- N on O's site in amorphous InGaZnO4 (cooled at 270 K/ps), at an O site originally bonded to Ga at 1.82 Å, In at 2.14 Å, In at 2.32 Å: r2SCAN (remark: a learned potential made the glass; not checked against measurements, and a related check on crystals missed; a single hole may be bound too weakly; one site in one model) (+1/0) level's depth below the conduction band minimum 0.17 eV, (0/-1) level's depth below the conduction band minimum 0.67 eV, (+1/0) level relative to the valence band maximum 1.15 eV, (0/-1) level relative to the valence band maximum 0.66 eV